First-principles data

formula	space group	case	method	remark	result
WVO4	I41md, #109	+3% axial strain along [100] at fixed cross-section	MACE-MPA-0 (machine-learned potential)	-	strain energy Es 9.390 meV/atom; uniaxial normal stress (compression negative) 8.127 GPa
AgCu3Zn4	P4/mmm, #123	-1.5% [001] uniaxial strain	r2SCAN+D3(BJ)	doubtful: the k-mesh, or the interpolation on it, may be too coarse	strain energy Es 0.702 meV/atom; uniaxial normal stress (compression negative) -0.960 GPa
NpBr3	P63/m, #176	biaxial ε∥ = +2.4%, (0001) plane	CHGNet 0.3.0 (machine-learned potential)	doubtful: it relaxed to a cell whose proportions differ from the given one's by over 8%	strain energy Es 1.259 meV/atom; average in-plane stress (tensile positive) 0.193 GPa
Zr3Bi2Sb	Cmcm, #63	-1.5% [010] uniaxial strain	PET-MAD-S 1.6 (machine-learned potential)	-	strain energy Es 2.116 meV/atom; uniaxial normal stress (compression negative) -1.841 GPa
tetragonal perovskite SrSnO3	-	biaxial ε∥ = +3%, (001) plane	rigid-ion Morse (force field)	-	strain energy Es 19.08 meV/atom; average in-plane stress (tensile positive) 7.283 GPa
BaF2	P4/nmm	-1.5% uniaxial strain along [110]	DFT (PBEsol)	-	strain energy Es 0.520 meV/atom; uniaxial normal stress (compression negative) -0.642 GPa
TiO2(B)	C2/m, #12	+1% [100] uniaxial strain	CHGNet 0.3.0 (machine-learned potential)	-	strain energy Es 0.594 meV/atom; uniaxial normal stress (compression negative) 1.506 GPa
Ag5FCl4	I4/mmm, #139	biaxial ε∥ = +2.4%, (001) plane	r2SCAN meta-GGA	-	strain energy Es 3.197 meV/atom; average in-plane stress (tensile positive) 1.052 GPa
MnFeCo2Ni	Fmm2, #42	biaxial ε∥ = +2.4%, (001) plane	SevenNet-0 (machine-learned potential)	doubtful: it relaxed to a cell whose proportions differ from the given one's by over 8%	strain energy Es 17.75 meV/atom; average in-plane stress (tensile positive) 9.019 GPa
Pt5PdS12	C2/m, #12	+1.6% [100] uniaxial strain	PET-MAD-S 1.6+D3(BJ) (machine-learned potential)	-	strain energy Es 1.869 meV/atom; uniaxial normal stress (compression negative) 2.016 GPa
TiWAl10	P312, #149	biaxial ε∥ = +1.5%, (0001) plane	MACE-MPA-0 (machine-learned potential)	-	strain energy Es 5.006 meV/atom; average in-plane stress (tensile positive) 3.335 GPa
LaIrAs	I41md, #109	-1.5% [100] uniaxial strain	MACE-MPA-0 (machine-learned potential)	-	strain energy Es 1.114 meV/atom; uniaxial normal stress (compression negative) -1.075 GPa